First-principles data

Compound & Space group & Method & Result \\
\hline
PbLu2Br2 & R-3m & r²SCAN+rVV10 & energy spacing of the two uppermost valence bands 0.00 eV \\
Ba2CeReO6 & C2/m & r²SCAN+U & main component V_zz of the EFG tensor at Ba -1.29 ×10²¹ V/m²; Ba-site field-gradient asymmetry parameter 0.61; abs(C_Q) for Ba 7.38 MHz; highest pure quadrupole resonance frequency of barium 3.91 MHz; main component V_zz of the EFG tensor at Re 0.50 ×10²¹ V/m²; Re-site field-gradient asymmetry parameter 0.33 \\